TaFeP(210) (Pnma) by RPBE → DFT-RPBE adsorption energy E_ads of N -0.93 eV
lutetium monoselenide(011̄5) (R3m) by RPBE → DFT-RPBE adsorption energy E_ads of N -1.34 eV
scandium monoselenide(101̄0) (P6₃/mmc) by RPBE → DFT-RPBE adsorption energy E_ads of N -1.22 eV
Nd2Rh2Al (Cmce), (010) surface by RPBE → DFT-RPBE adsorption energy E_ads of N -0.94 eV
Y9Bi2RuSe6 (R-3), (2-1-16) surface by RPBE → DFT-RPBE adsorption energy E_ads of N -1.63 eV
Re₂Fe(103) (I4/mmm) by RPBE → DFT-RPBE adsorption energy E_ads of N -1.54 eV
Th₄Ge₃Bi(100) (Pm3̄m) by RPBE → DFT-RPBE adsorption energy E_ads of N -0.89 eV
CeIr3B (Pm-3m), (100) surface by RPBE → DFT-RPBE adsorption energy E_ads of N -0.69 eV